{"compound": "non-crystalline In–Ga–Zn oxide with [In]:[Ga]:[Zn] = 5:1:6", "system": "Ga atom (neighbours O at 1.82, 1.88, 1.90, 2.02 and 2.16 Å; nearest metal Zn at 2.91 Å), defect-free, quenched sample 6", "method": "r2SCAN ΔSCF", "remark": "not checked against measurements; a learned potential made the glass", "core-level Ga 2p binding-energy shift (relative to its element's mean in the defect-free film) [eV]": -0.02}
{"compound": "missing O atom with H added, near the boundary of amorphous HfO2 on amorphous Al2O3", "system": "1.9 Å into the amorphous Al2O3 from interface 1", "method": "HSE06", "remark": "one site in one model; the passivant doesn't stay bonded at the defect; this method missed its lab check", "isotropic Al-27 hyperfine coupling of the atom with the most spin (charge state +2) [MHz]": 808.7}
{"compound": "Sn_In + F near the interface of amorphous HfO2 on amorphous In2O3", "system": "0.3 Å into the amorphous In2O3 from interface 1", "method": "HSE06", "remark": "one site in one model; a metastable level; the glass itself may hold the carrier; its depth differs with its charge; this method missed its lab check", "transition level above valence band of amorphous In2O3 (+1/0) [eV]": 0.79}
{"compound": "the reaction N2O* → N2* + O* on Mo(110) precovered with 2.3 acac per nm²", "system": "1.75 nm² cell, acac: acetylacetonate", "method": "rev-vdW-DF2", "remark": "this method missed its lab check on clean surfaces' barriers; the layer rearranges into a higher form than its reference, and a lower one may exist; the layer has a lower arrangement that the search missed", "reverse activation barrier from the separately adsorbed products [eV]": 2.96}
{"compound": "PtAl2", "space_group": "Fm-3m", "system": "Ar trapped at a vacancy of Al, Ar next to 4 Pt and 6 Al", "method": "PBEsol on rescaled r2SCAN geometries", "remark": "not checked against measurements; the lowest interstitial has a host atom off its site, which may take a high barrier to reach; in the undisturbed crystal it would dissolve less, bind to vacancies much more strongly and perhaps move faster", "binding energy of interstitial Ar to the vacancy (positive if they attract, without zero-point energy) [eV]": 1.26, "binding energy of interstitial Ar to the vacancy (positive if they attract, with zero-point energy from r2SCAN) [eV]": 1.26}
{"compound": "clean Si(111)-(2×2) with adatoms", "system": "reaction Ga(C2H5)3(g) → Ga(C2H5)2* + C2H5* (dissociative adsorption; Ga(C2H5)2 goes to the Si rest atom and C2H5 to the Si adatom) at an adatom and the nearest rest atom (bare Si and bare Si), 1.54 nm² cell", "method": "r2SCAN+rVV10", "length of the new Ga-Si bond in the product [Å]": 2.41, "length of the new C-Si bond in the product [Å]": 1.89}
{"compound": "Si–O bond-breaking reaction of water with Si(OSiH3)3-OH (a cluster mimicking SiO2) promoted by F⁻(aq)", "system": "3 further explicit waters, etchant at 1 mol/L, associative path", "method": "ωB97M-V/SMD//B3LYP-D4", "remark": "this method missed its lab check", "gas-phase electronic part of the Gibbs energy barrier at 25 °C [kJ/mol]": -67.5, "continuum solvation part of the Gibbs energy barrier at 25 °C [kJ/mol]": 63.9, "zero-point part of the Gibbs energy barrier at 25 °C [kJ/mol]": 6.4, "thermal enthalpy part of the Gibbs energy barrier at 25 °C [kJ/mol]": -8.9, "entropic (-TΔS) part of the Gibbs energy barrier at 25 °C [kJ/mol]": 78.4}
{"compound": "solid Pd(C10H5F7NO)2 (C10H5F7NO has SMILES [O-]C(=Cc1ccccn1)C(F)(F)C(F)(F)C(F)(F)F)", "system": "molecular crystal, space group P21/c, 2 formula units per primitive cell", "method": "PBE0-D4//rev-vdW-DF2", "remark": "the same calculation in rev-vdW-DF2 missed its lab check on differences between like compounds", "sublimation enthalpy at 298 K [kJ/mol]": 146.5}